[WC] K2PbSiTe4 (C2/m) (remark: doubtful: it includes the strain energy of another functional's geometry): formation enthalpy = -0.5 eV atom⁻¹
[PBEsol] HfTiV2O8 (hafnium titanium vanadium oxide) (P1): formation enthalpy = -2.9 eV atom⁻¹
[HSE06] BaPSe3 (P2_1/c), (010) face, 16.3 Å thick film: computed electronic band gap = 0.0 eV
[PBE+D3(BJ)] Hf2ZrS3Se3 (P3m1), Sb substituting for Se (site 3 of 3), 1 in 12: unit-cell parameter a = 3.661 Å, unit cell dimension c = 17.87 Å, mean dopant–neighbour distance over the 3 closest atoms = 2.944 Å, relative change in mean atomic volume = 0.234 %
[revTPSS] Si3P4 (I-43d): electronic density of states near the Fermi level (within about 0.4 eV) = 0.247 states/eV per atom
[PBEsol] cadmium selenide, (110) slab, ca. 8 Å thick, outermost selenium exchanged for tellurium: E_vac − EF = 4.8 eV
[PET-MAD-S 1.6 (machine-learned potential)] ScGaN2 (scandium gallium nitride) (Pmc2_1), (010) face, 5.9 Å thick film: surface formation energy = 1.8 J/m²
[HSE06@PBE] SnPS3 (R-3), 2D sheet, 1 ML: computed lowest direct bandgap = 2.664 eV
[PBE] delafossite PtCoO2, (11-20) face, 4.3 Å thick film: mean NN distance = 1.888 Å, film thickness (nucleus to nucleus) = 2.824 Å, shortest interatomic distance = 1.849 Å
[PET-OMat-S (machine-learned potential)] InGa2Al3As2P4 (Cm): average volume per atom = 23 A^3/atom
[r2SCAN+rVV10] Hf2TeSe3 (P-3m1), 2D sheet, thickness of 2 layers: VBM depth below vacuum = 5.3 eV
[PBE+D3(BJ)] InGa4Sb5 (Cm), neutral Ga vacancy (site 3 of 4), 30-atom cell, from the pure elements (remark: doubtful: it includes the strain energy of another functional's geometry): E_f = 1.7 eV